With MS-B86bl, we obtain for Ag₂NiSn (P4/mmm) (at the lattice parameters of Cu₂NiSn) a N(E) within ~0.2 eV of EF of 0.377 states/eV per atom, a mean Fermi speed of 8.124 10⁵ m/s and a maximum spin magnetic moment on a single atom of 0.000 μB. Calculations on HfVSe₂Te₂ (P-6m2) (at the lattice parameters of HfMoSe₂Te₂) with rVV10 yield a N(E) within ~0.2 eV of EF of 0.585 states/eV per atom, a spin polarization near the Fermi level of 14.81 % and a maximum spin magnetic moment on a single atom of 1.187 μB. Calculations on WRh (P4/mmm) with OFR2 yield a N(E) within ~0.2 eV of EF of 0.482 states/eV per atom and a mean Fermi speed of 7.310 10⁵ m/s. With r2SCAN, we obtain for SrIrCuZn (R3m) a N(E) within ~0.2 eV of EF of 0.411 states/eV per atom, a mean Fermi speed of 5.105 10⁵ m/s, a Drude plasma energy ħω_p averaged over directions of 3.872 eV, a Drude ħω_p (ab-plane component) of 4.396 eV, a direction-averaged ρλ of 19.42 10⁻¹⁶ Ω m² and a (ρλ)_ab of 15.15 10⁻¹⁶ Ω m². With r2SCAN, we obtain for NbO (Pm-3m) (uniaxial strain ε = +0.5% along [111]) a N(E) within ~0.2 eV of EF of 0.334 states/eV per atom, a Drude plasma energy ħω_p averaged over directions of 5.314 eV, a Drude ħω_p (ab-plane component) of 5.318 eV, a ħω_p,c of 5.307 eV, a direction-averaged ρλ of 11.36 10⁻¹⁶ Ω m² and a (ρλ)_ab of 11.36 10⁻¹⁶ Ω m². Calculations on Nb₃AlC (Pm-3m) with HSE06 yield a N(E) within ~0.2 eV of EF of 1.011 states/eV per atom. With HISS, we obtain for Hf₂TiCN (R3m) a N(E) within ~0.2 eV of EF of 0.357 states/eV per atom. Calculations on Zr₃Sn (P6₃/mmc) with vdW-DF3-opt1 yield a N(E) within ~0.2 eV of EF of 0.847 states/eV per atom. Calculations on CuAl3 (P21/m) (on the lattice of AgAl3) with OFR2 yield a N(E) within ~0.2 eV of EF of 0.352 states/eV per atom. With OFR2, we obtain for Sr₂Zn₄GaSnGe₂ (Amm2) a N(E) within ~0.2 eV of EF of 0.195 states/eV per atom. Calculations on AlRuAs (P4/nmm) (on the lattice of MgRuAs) with r2SCAN yield a N(E) within ~0.2 eV of EF of 0.231 states/eV per atom, a Drude plasma energy ħω_p averaged over directions of 2.648 eV, a Drude ħω_p (ab-plane component) of 2.089 eV, a ħω_p,c of 3.509 eV, a direction-averaged ρλ of 41.48 10⁻¹⁶ Ω m² and a (ρλ)_ab of 55.97 10⁻¹⁶ Ω m². Calculations on orthorhombic SrCuO₂ (under an applied pressure of 7.5 GPa) with r2SCAN+SOC yield a N(E) within ~0.2 eV of EF of 0.164 states/eV per atom. With HISS, we obtain for Hf₃CN₂ (P-62m) a N(E) within ~0.2 eV of EF of 0.471 states/eV per atom. With r2SCAN+D3(BJ), we obtain for TiSTe (P-6m2) (under an applied pressure of 6 GPa) a N(E) within ~0.2 eV of EF of 0.697 states/eV per atom, a spin polarization near the Fermi level of 29.26 % and a maximum spin magnetic moment on a single atom of 0.167 μB. With TPSS, we obtain for BaLa₃Pd (Pm-3m) a N(E) within ~0.2 eV of EF of 2.320 states/eV per atom. Calculations on Zr₄N (Pm-3m) with LDA yield a N(E) within ~0.2 eV of EF of 0.763 states/eV per atom. With r2SCAN-L, we obtain for SrMgCu2Ag2 (P-3m1) (on the lattice of SrMgCu2Zn2) a N(E) within ~0.2 eV of EF of 0.369 states/eV per atom. With rVV10+SOC, we obtain for CeHI₂ (P6₃/mmc) a N(E) within ~0.2 eV of EF of 1.563 states/eV per atom, a maximum spin magnetic moment on a single atom of 0.929 μB and a highest atom-resolved orbital moment mL in absolute value of 0.738 μB. With LDA+SOC, we obtain for Fe₅Ni (P4/mmm) (uniaxial strain ε = +3% along [001]) (remark: not the ground state) a N(E) within ~0.2 eV of EF of 0.977 states/eV per atom, a maximum spin magnetic moment on a single atom of 2.353 μB and a highest atom-resolved orbital moment mL in absolute value of 0.060 μB. Calculations on Mg₂AlSi (Amm2) (at the lattice parameters of Mg₂GaSi) with r2SCAN+D3(BJ) yield a N(E) within ~0.2 eV of EF of 0.208 states/eV per atom, a mean Fermi speed of 8.750 10⁵ m/s, a Drude plasma energy ħω_p averaged over directions of 4.985 eV and a direction-averaged ρλ of 19.55 10⁻¹⁶ Ω m². With LDA, we obtain for Sc3CuIn3Si2 (P-62m) a N(E) within ~0.2 eV of EF of 0.594 states/eV per atom. With LDA, we obtain for Fe₂PtPd (P4/mmm) (ε_biax = +1.6% in the (001) plane) a N(E) within ~0.2 eV of EF of 0.739 states/eV per atom, a mean Fermi speed of 4.044 10⁵ m/s, a spin polarization near the Fermi level of -34.13 %, a maximum spin magnetic moment on a single atom of 2.738 μB, an E(ε) − E(0) of 5.734 meV atom⁻¹ and a mean biaxial stress (tension positive) of 4.463 GPa. With r2SCAN, we obtain for LaYSbTe (R3m) a N(E) within ~0.2 eV of EF of 0.421 states/eV per atom, a mean Fermi speed of 6.276 10⁵ m/s, a Drude plasma energy ħω_p averaged over directions of 4.040 eV, a Drude ħω_p (ab-plane component) of 4.009 eV, a ħω_p,c of 4.102 eV and a direction-averaged ρλ of 21.17 10⁻¹⁶ Ω m². Calculations on LuIr (P6₃/mmc) with PBEsol+U yield a N(E) within ~0.2 eV of EF of 0.958 states/eV per atom and a mean Fermi speed of 3.720 10⁵ m/s. Calculations on Pt₂Te (P6₃/mmc) (uniaxial strain ε = +3% along [1-100]) with HSE06 yield a N(E) within ~0.2 eV of EF of 0.418 states/eV per atom, an E(ε) − E(0) of 6.137 meV atom⁻¹ and a uniaxial stress σ (positive in tension) of 3.375 GPa. With MS-PBEl, we obtain for IrCuPt₄ (I422) (at the lattice parameters of IrCuAl₄) a N(E) within ~0.2 eV of EF of 1.145 states/eV per atom. With HSE06, we obtain for HfTiTaSn (P4mm) a N(E) within ~0.2 eV of EF of 0.462 states/eV per atom and a mean Fermi speed of 5.009 10⁵ m/s. Calculations on ordered Co₂Ga₀.₅Al₀.₅Sn (Pmmm) with LDA yield a N(E) within ~0.2 eV of EF of 0.676 states/eV per atom, a spin polarization near the Fermi level of -11.75 % and a maximum spin magnetic moment on a single atom of 0.494 μB. Calculations on ZrV₂S₄Se₂ (P-3m1) with r2SCAN+rVV10 yield a N(E) within ~0.2 eV of EF of 0.355 states/eV per atom, a spin polarization near the Fermi level of 84.66 % and a maximum spin magnetic moment on a single atom of 1.280 μB. With r2SCAN, we obtain for Ta₂TiSi₂C₅ (P3m1) ((11-20)-plane biaxial strain: -4.5%, cell clamped out of plane) a N(E) within ~0.2 eV of EF of 0.263 states/eV per atom, an E(ε) − E(0) of 84.48 meV atom⁻¹ and a mean biaxial stress (tension positive) of -26.30 GPa. With r2SCAN+rVV10, we obtain for ScPtCu (Cmcm) a N(E) within ~0.2 eV of EF of 0.583 states/eV per atom. With PBEsol, we obtain for Ti6MoSn (Pm-3) a N(E) within ~0.2 eV of EF of 1.822 states/eV per atom.